Task: estimate the harmonic transition-state theory on optB88-vdW//rev-vdW-DF2 result for the elementary step CHOH* + * → CH* + OH* on Ru(10-15) (remark: the same calculation in rev-vdW-DF2 missed its lab check on barriers).
Answer: log10 kf(200 °C) in s⁻¹ 7.5, log10 kf(300 °C) in s⁻¹ 8.3, log10 kf(400 °C) in s⁻¹ 8.9 and log10 of the reverse rate coefficient in s⁻¹ per surface site at 300 °C, for unit coverages of the reacting species -4.3

Task: estimate the harmonic transition-state theory on r²SCAN+rVV10//rev-vdW-DF2 result for Al(CH3)3Br(ads) → Al(CH3)3(ads) + Br(ads) on the Mo(110) surface (remark: the same calculation in rev-vdW-DF2 missed its lab check on barriers; an adsorbate has partly split; a pose with a barely broken bond is lower; the path may rise further; only an estimate, as no saddle converged; further bonds break past the saddle).
Answer: log10 kf(200 °C) in s⁻¹ 12.0, log10 kf(300 °C) in s⁻¹ 12.0 and log10 kf(400 °C) in s⁻¹ 12.0

Q: What does harmonic transition-state theory on r²SCAN+rVV10//rev-vdW-DF2 give for acac* + N2H4* → Hacac* + NH2NH* on Rh(211) (Hacac: acetylacetone (enol), acac: acetylacetonate) (remark: the same calculation in rev-vdW-DF2 missed its lab check on barriers; a lower minimum lies just before the saddle; the slab's lower magnetic state isn't used)?
A: The log10(kf/s⁻¹) at 200 °C, per site at unit coverages is 7.5, the log10(kf/s⁻¹) at 300 °C, per site at unit coverages is 8.1 and the log10(kf/s⁻¹) at 400 °C, per site at unit coverages is 8.6.